Simulation summary

trigonal Rh4NiFe5 in P3m1; DFT-HSE06; DOS near EF (about ±0.2 eV) 0.504 states/eV per atom; spin polarization around the Fermi energy -33.36 %; maximum site-projected spin moment 3.453 μB
hexagonal Eu (europium) in P63/mmc; DFT-HSE06; DOS near EF (about ±0.2 eV) 1.081 states/eV per atom; spin polarization around the Fermi energy 36.96 %; shear modulus (VRH average) 5.69 GPa; modulus of elasticity (Hill average) 14.60 GPa; single-crystal elastic constant C11 20.89 GPa; single-crystal elastic constant C12 12.75 GPa; vs experimental value: Eu (Im-3m): shear modulus = 7.9 GPa; Eu (bcc, Im-3m): Young's modulus = 18.2 GPa (298 K)
tetragonal OsPt6Ni in P4/mmm; DFT-HSE06; DOS near EF (about ±0.2 eV) 0.602 states/eV per atom; spin polarization around the Fermi energy -7.04 %; maximum site-projected spin moment 0.994 μB
tetragonal Ni3Co4 in I4/mmm; MVS; DOS near EF (about ±0.2 eV) 1.245 states/eV per atom; spin polarization around the Fermi energy -80.30 %; maximum site-projected spin moment 1.950 μB
orthorhombic RuB (ruthenium monoboride) in Immm; r²SCAN+SOC; DOS near EF (about ±0.2 eV) 0.296 states/eV per atom; mean Fermi speed 6.471 10⁵ m/s
tetragonal Pd5Zn in P4/mmm; DFT-PBEsol; DOS near EF (about ±0.2 eV) 1.414 states/eV per atom
orthorhombic Hf2FeSi in Amm2; TM; DOS near EF (about ±0.2 eV) 0.606 states/eV per atom; mean Fermi speed 2.656 10⁵ m/s
monoclinic NbW2Mo4 in C2/m; r²SCAN+rVV10; DOS near EF (about ±0.2 eV) 0.449 states/eV per atom